Calculated properties

RPBE//rev-vdW-DF2 run on reaction Ir(CH2CHCH2)(CO)3(g) + 6 N2O(g) → Ir(s) + 3 CO2(g) + 3 CO(g) + 5/2 H2(g) + 6 N2(g) (remark: this method missed its lab check, putting depositions too far uphill) finished: ΔE_elec of reaction = -12.25 eV, free energy of reaction, ΔG_r, at 200 °C and a partial pressure of 1 bar for each gas = -17.95 eV, free energy of reaction, ΔG_r, at 300 °C and a partial pressure of 1 bar for each gas = -18.96 eV, free energy of reaction, ΔG_r, at 400 °C and a partial pressure of 1 bar for each gas = -19.99 eV
transition-state theory on RPBE with PBEsol's prefactor run on a single Zr adatom at a B step (with a triangular microfacet) of Hf(0001) (remark: the same calculation in r2SCAN+rVV10 missed its lab check on barriers; only a scale, as the barrier is under 3 kT) finished: hopping rate per path along the step edge, at its foot, at 100 °C = 1.2e+11 s⁻¹, hopping rate per path along the step edge, at its foot, at 250 °C = 2.6e+11 s⁻¹, hopping rate per path along the step edge, at its foot, at 400 °C = 4e+11 s⁻¹